* K2AgBi (#63), Sn(Bi) center, 1 in 8: HSE06 hybrid DFT net spin moment of the cell 1 μB, largest spin moment on one atom 0.265 μB
* CoOsF6 (#148), Au(Co) center, 1 in 4: r2SCAN+rVV10 net spin moment of the cell 18 μB, largest spin moment on one atom 2.720 μB
* MgSnFeF6 (#5), O(i)^{0} center, 27-atom cell: DFT (PBEsol) net spin moment of the cell 14 μB, largest spin moment on one atom 3.823 μB
* NiCr2TiO6 (R3), Nb substituting for Ti, 1 in 4: r2SCAN meta-GGA net spin moment of the cell 17 μB, largest spin moment on one atom 2.622 μB
* CuMnTe2 (#115), Cd(Mn) center, 25% Cd: LAK (remark: doubtful: the smearing may have much effect on the result) net spin moment of the cell 11 μB
* ZnInGeN3 (#4), V(Zn)^{0} center, 36-atom cell: DFT-LDA net spin moment of the cell 2 μB, largest spin moment on one atom 0.714 μB
* MnCoO4 (#74), Cr(Mn) center, 1 in 4: r2SCAN+rVV10 net spin moment of the cell 15.01 μB, largest spin moment on one atom 2.653 μB
* La3MnGaS7 (#173), V(La)^{0} center, 24-atom cell: r2SCAN+rVV10 (remark: not the ground state) net spin moment of the cell 7 μB, largest spin moment on one atom 3.716 μB
* NbFeSe2 (#14), Mn(Fe) center, 1 in 8: HSE06+D3(BJ) net spin moment of the cell 15.35 μB, largest spin moment on one atom 3.669 μB
* MgZn2Te3 (#36), V(Mg)^{0} center, 24-atom cell: RS-DDH (remark: doubtful) net spin moment of the cell 0.500 μB, largest spin moment on one atom 0.177 μB
* trirutile Ta2VO6, Bi(V) center, 1 in 4: r2SCAN meta-GGA (remark: not the ground state; doubtful: the moment doesn't fit the electron count, so bands are partly filled on this k-mesh) net spin moment of the cell 8.852 μB, largest spin moment on one atom 2.263 μB
* Na2SnBr4 (#65), In(Sn) center, 1 in 4: DFT (PBEsol) net spin moment of the cell 0.993 μB, largest spin moment on one atom 0.356 μB
* Rh2O3(II)-type aluminium oxide, H(O) center (site 1 of 2), 1 in 24: DFT-LDA net spin moment of the cell 0.999 μB, largest spin moment on one atom 0.084 μB
* wolframite-type magnesium molybdate, Ti(Mo) center, 1 in 4: r2SCAN meta-GGA net spin moment of the cell 2 μB, largest spin moment on one atom 0.771 μB
* La4Ti3O12 (#148), P(O) center (4-fold site), 1 in 24: DFT (PBEsol) net spin moment of the cell 1 μB, largest spin moment on one atom 0.465 μB
* CaSnO3 (R-3), Re substituting for Sn, 1 in 8: r2SCAN+D3(BJ)-ATM net spin moment of the cell 3 μB, largest spin moment on one atom 1.729 μB